Q: What does DFT-PBE give for ordered Ta0.5Nb0.5N (space group P-6m2, #187) (+2% isotropic strain within the (11-20) plane) (remark: without LO-TO splitting)?
A: The highest Γ-point phonon frequency is 604 cm^-1.